{"formula": "MgCu2In", "sg": "Fm-3m", "xc": "GGA-PBEsol", "lowest Γ-point phonon frequency excluding acoustic modes (imaginary reported as negative) [cm⁻¹]": 104.3}
{"formula": "(110) ordered Mg0.5Zn0.5Pd surface", "sg": "P4/mmm", "case": "d_slab = 6.2 Å", "xc": "r²SCAN", "computed bandgap [eV]": 0.00}
{"formula": "(10-10) K2NaBi surface", "sg": "P63/mmc", "case": "d_slab = 9.8 Å", "xc": "HSE", "computed bandgap [eV]": 0.27}
{"formula": "(001) alpha-Al surface", "case": "d_slab = 10.0 Å", "xc": "LDA", "electron work function [eV]": 4.42, "experiment": "work function 4.41 eV (fcc, (001) face)"}